Pt₃La (space group No. 221), at the lattice parameters of LaSn₃ by r2SCAN (remark: doubtful) → mean Fermi speed 3.697 10⁵ m/s
γ-PbCsI₃ (space group No. 62), (001)-plane biaxial strain: +0.5% by PBEsol → lowest optical phonon frequency at Γ (imaginary shown as negative) 16.57 1/cm
InAuAs2 (space group P2/m) by PET-OMat-S (machine-learned potential) (remark: without LO-TO splitting) → highest phonon wavenumber at q = 0 (without LO–TO splitting) 220 1/cm
ZrPtZn2 (space group Cmcm) by rSCAN → density of states within about 0.2 eV of the Fermi energy 0.312 states/eV per atom
CdBeO₂ (space group No. 122) by r2SCAN → cell parameter a 4.665 angstrom, unit cell dimension c 7.678 angstrom, mass density 6.098 g cm⁻³, average nearest-neighbour interatomic distance 1.804 angstrom, d_min(Cd–first shell) 2.227 angstrom, maximum first-shell Cd–neighbour separation r_max 2.227 angstrom
SnHf₂ (space group No. 65), (100)-plane biaxial strain: +2% by PET-OMat-S (machine-learned potential) → strain energy 5.032 meV per atom, half-trace of the in-plane stress tensor (compression negative) 1.996 GPa
Na2H2ClF3 (space group Pm), +3% biaxial strain in the (001) plane by r2SCAN → lowest optical phonon frequency at Γ (imaginary shown as negative) 64.47 1/cm
CoZr₂Si₂ (space group No. 12), -3% axial strain in the [100] direction by HSE06 → lowest optical phonon frequency at Γ (imaginary shown as negative) 133.2 1/cm